DFT results

Task: estimate the LAK on r2SCAN geometries result for a Zn atom (bonded to 4 O; to 5 O without the defect; 2.49 Å from the defect) at an O vacancy holding two H (charge 0; as two H on metals; the missing O was bonded to 2 In and 2 Zn; nearest metals In at 2.0 Å, Zn at 2.2 Å, In at 2.3 Å, Zn at 2.5 Å and Zn at 3.5 Å) in low-density a-InGaZnO4 (ρ = 5.53 g/cm³) (remark: such values missed their lab check; a learned potential made the glass; the sign means little, as η is near 1).
Answer: QCC C_Q for Zn-67 15.9 MHz

Task: estimate the r2SCAN with semicore states result for a Zn atom (bonded to 4 O at 1.89 to 2.02 Å) in a-In–Ga–Zn–O with cation ratio In:Ga:Zn = 1:1:2 (undefected host, quenched structure no. 1) (remark: such values missed their lab check; a learned potential made the glass).
Answer: QCC C_Q for Zn-67 -15.5 MHz

Q: What does LAK on r2SCAN geometries give for a Zn atom (bonded to 4 O at 1.94 to 2.08 Å) in a-In–Ga–Zn–O with cation ratio In:Ga:Zn = 1:1:4 (undefected host, quenched structure no. 4) (remark: such values missed their lab check; a learned potential made the glass)?
A: The QCC C_Q for Zn-67 is -13.4 MHz.

Task: estimate the r²SCAN result for a Zn atom (bonded to 5 O; to 4 O without the defect; 3.66 Å from the defect) at interstitial H (charge -1; as H on metal; nearest metals Zn at 1.6 Å, In at 2.1 Å, Ga at 2.4 Å, Ga at 3.1 Å and Ga at 3.2 Å) in amorphous In-Ga-Zn oxide (In:Ga:Zn = 1:3:2) (remark: such values missed their lab check; a learned potential made the glass; usually not the lowest form at this charge; includes a lasting rearrangement of the glass).
Answer: QCC C_Q for Zn-67 19.8 MHz and EFG asymmetry parameter η 0.21

Q: What does r²SCAN give for a Zn atom (bonded to 4 O; 3.85 Å from the defect) at interstitial H (charge -1; as a hydroxyl; nearest metals Zn at 2.3 Å, Zn at 2.3 Å, Zn at 2.4 Å, Zn at 2.5 Å and Zn at 2.7 Å) in amorphous indium-zinc oxide (1:3 In:Zn) (remark: such values missed their lab check; a learned potential made the glass; it may ionize in a larger cell; metals trap two of the electrons, and in HSE06 such forms are almost never as stable as charge +1; includes a lasting rearrangement of the glass)?
A: The QCC C_Q for Zn-67 is 18.2 MHz and the EFG asymmetry parameter η is 0.51.

Task: estimate the LAK on r2SCAN geometries result for a Zn atom (bonded to 4 O; 3.84 Å from the defect) at an O vacancy (charge +2; the missing O was bonded to 1 Ga and 2 Zn; nearest metals Zn at 2.0 Å, Ga at 2.0 Å, Zn at 2.5 Å, Zn at 3.2 Å and Ga at 3.2 Å) in amorphous gallium-zinc oxide (1:5 Ga:Zn) (remark: such values missed their lab check; a learned potential made the glass).
Answer: QCC C_Q for Zn-67 -7.5 MHz

Task: estimate the LAK on r2SCAN geometries result for a Zn atom (bonded to 4 O; 3.93 Å from the defect) at an O vacancy (charge 0; the missing O was bonded to 1 In, 1 Ga and 1 Zn; nearest metals Ga at 1.5 Å, Zn at 1.7 Å, In at 2.4 Å, Zn at 3.2 Å and In at 3.7 Å) in amorphous In-Ga-Zn oxide (In:Ga:Zn = 5:1:6) (remark: such values missed their lab check; a learned potential made the glass).
Answer: QCC C_Q for Zn-67 35.1 MHz

Q: What does r²SCAN give for a Zn atom (bonded to 5 O and 1 H; to 5 O without the defect; 1.75 Å from the defect) at interstitial H (charge -1; as H on metal; nearest metals Zn at 1.7 Å, Zn at 1.7 Å, Zn at 1.8 Å, Zn at 2.8 Å and In at 3.2 Å) in amorphous indium-zinc oxide (1:2 In:Zn) (remark: such values missed their lab check; a learned potential made the glass; it may ionize in a larger cell; usually not the lowest form at this charge)?
A: The QCC C_Q for Zn-67 is 18.0 MHz and the EFG asymmetry parameter η is 0.14.

Task: estimate the r²SCAN result for a Zn atom (bonded to 4 O at 1.92 to 2.03 Å) in a-In–Ga–Zn–O with cation ratio In:Ga:Zn = 3:1:2 (undefected host, quenched structure no. 7) (remark: such values missed their lab check; a learned potential made the glass).
Answer: QCC C_Q for Zn-67 18.1 MHz and EFG asymmetry parameter η 0.74

Q: What does r²SCAN give for a Zn atom (bonded to 4 O at 1.90 to 2.14 Å) in amorphous indium-zinc oxide (2:1 In:Zn) (undefected host, quenched structure no. 1) (remark: such values missed their lab check; a learned potential made the glass)?
A: The QCC C_Q for Zn-67 is -25.0 MHz and the EFG asymmetry parameter η is 0.57.

Q: What does HSE06 on r2SCAN geometries give for a Zn atom (bonded to 4 O at 1.98 to 2.08 Å) in a-In–Ga–Zn–O with cation ratio In:Ga:Zn = 1:3:6 (undefected host, quenched structure no. 3) (remark: such values missed their lab check; a learned potential made the glass)?
A: The QCC C_Q for Zn-67 is -19.0 MHz.

Task: estimate the r²SCAN result for a Zn atom (bonded to 4 O at 1.88 to 1.99 Å) in a-In–Ga–Zn–O with cation ratio In:Ga:Zn = 4:2:3 (undefected host, quenched structure no. 4) (remark: such values missed their lab check; a learned potential made the glass).
Answer: QCC C_Q for Zn-67 -23.1 MHz and EFG asymmetry parameter η 0.53

Q: What does HSE06 on r2SCAN geometries give for a Zn atom (bonded to 4 O; 3.83 Å from the defect) at interstitial H (charge +1; as a hydroxyl; nearest metals In at 2.7 Å, In at 2.8 Å, In at 2.9 Å, In at 3.0 Å and In at 3.1 Å) in amorphous In-Ga-Zn oxide (In:Ga:Zn = 4:1:1) (remark: such values missed their lab check; a learned potential made the glass; includes a lasting rearrangement of the glass)?
A: The QCC C_Q for Zn-67 is 17.1 MHz.

Q: What does HSE06 on r2SCAN geometries give for a Zn atom (bonded to 4 O; to 5 O without the defect; 2.47 Å from the defect) at an O vacancy (charge 0; the missing O was bonded to 1 In, 2 Ga and 1 Zn; nearest metals Ga at 1.6 Å, In at 1.7 Å, Ga at 2.1 Å, Zn at 2.5 Å and Zn at 3.6 Å) in a-In–Ga–Zn–O with cation ratio In:Ga:Zn = 1:2:1 (remark: such values missed their lab check; a learned potential made the glass)?
A: The QCC C_Q for Zn-67 is 25.4 MHz.

Task: estimate the r²SCAN result for a Zn atom (bonded to 4 O; 3.80 Å from the defect) at an O vacancy (charge +2; the missing O was bonded to 2 Ga and 2 Zn; nearest metals Ga at 1.8 Å, Ga at 2.4 Å, Zn at 2.5 Å, Zn at 2.8 Å and Zn at 2.8 Å) in amorphous Ga-Zn oxide (Ga:Zn = 1:1) (remark: such values missed their lab check; a learned potential made the glass; includes a lasting rearrangement of the glass).
Answer: QCC C_Q for Zn-67 -22.4 MHz and EFG asymmetry parameter η 0.55

Q: What does HSE06 on r2SCAN geometries give for a Zn atom (bonded to 4 O at 1.87 to 2.09 Å) in amorphous In-Ga-Zn oxide (In:Ga:Zn = 2:1:2) (defect-free, quenched sample 4) (remark: such values missed their lab check; a learned potential made the glass)?
A: The QCC C_Q for Zn-67 is 29.8 MHz.

Task: estimate the r²SCAN result for a Zn atom (bonded to 5 O at 1.98 to 2.20 Å) in amorphous In-Ga-Zn oxide (In:Ga:Zn = 2:1:1) (defect-free, quenched sample 4) (remark: such values missed their lab check; a learned potential made the glass).
Answer: QCC C_Q for Zn-67 -19.3 MHz and EFG asymmetry parameter η 0.89

Q: What does r²SCAN give for a Zn atom (with a share of the trapped electrons; neighbours O at 2.01, 2.05 and 2.21 Å; nearest metal Zn at 2.68 Å; 2.54 Å from the defect) at interstitial H (charge -1; as a hydroxyl; nearest metals In at 2.3 Å, Zn at 2.4 Å, Zn at 2.5 Å, Zn at 2.5 Å and Zn at 2.6 Å) in amorphous indium-zinc oxide (1:5 In:Zn) (remark: such values missed their lab check; a learned potential made the glass; metals trap two of the electrons, and in HSE06 such forms are almost never as stable as charge +1)?
A: The QCC C_Q for Zn-67 is 20.3 MHz and the EFG asymmetry parameter η is 0.23.

Q: What does r²SCAN give for a Zn atom (bonded to 5 O; 3.70 Å from the defect) at interstitial H (charge -1; as H on metal; nearest metals In at 1.8 Å, Zn at 1.9 Å, In at 2.7 Å, Zn at 2.8 Å and Zn at 3.6 Å) in a-In–Ga–Zn–O with cation ratio In:Ga:Zn = 5:1:3 (remark: such values missed their lab check; a learned potential made the glass; usually not the lowest form at this charge)?
A: The QCC C_Q for Zn-67 is 19.3 MHz and the EFG asymmetry parameter η is 0.39.